Calculated properties

With r2SCAN, we obtain for tetragonal Rb2YbCl4 [I4/mmm, tetragonal] a crystallographic density D_x of 3.437 g/cm3, an average distance from each atom to its closest neighbor of 2.837 Å, a unit cell dimension a of 5.329 Å, a lattice parameter c of 16.53 Å and an average distance from the Rb site to its 9 nearest neighbors of 3.615 Å.
With r2SCAN, we obtain for MgCuTeF [P4/nmm] a crystallographic density D_x of 5.834 g/cm3, an average distance from each atom to its closest neighbor of 2.425 Å, a unit cell dimension a of 3.824 Å, a lattice parameter c of 9.127 Å and an average distance from the Mg site to its 4 nearest neighbors of 2.203 Å.
Calculations on orthorhombic RhCu2Al4 [Cmmm, orthorhombic] with r2SCAN yield a crystallographic density D_x of 5.627 g/cm3, an average distance from each atom to its closest neighbor of 2.528 Å, a unit cell dimension a of 6.081 Å, a b-axis lattice constant of 8.094 Å, a lattice parameter c of 4.052 Å and an average distance from the Rh site to its 12 nearest neighbors of 2.650 Å.
With r2SCAN, we obtain for orthorhombic AlB3P2As2 [Cmm2, orthorhombic] a crystallographic density D_x of 3.786 g/cm3, an average distance from each atom to its closest neighbor of 2.090 Å, a unit cell dimension a of 6.920 Å, a b-axis lattice constant of 6.983 Å, a lattice parameter c of 4.923 Å and an average distance from the As site to its 4 nearest neighbors of 2.168 Å.